r2SCAN+rVV10 predicts that a substrate-free HfO2 film with a thickness of 2 cation layers, cut parallel to the (111) plane of the polar Pca21 crystal (Ps along c, 1 × (OH⁻ on the + face, H⁺ on the − face) adsorbed per cell of area 45 Å²) (remark: not checked against measurements) has an average bond length d_avg in cation layer 1 counted from the face on the positive side of the polarization of 2.112 Å and an average bond length d_avg in cation layer 2 counted from the face on the positive side of the polarization of 2.107 Å.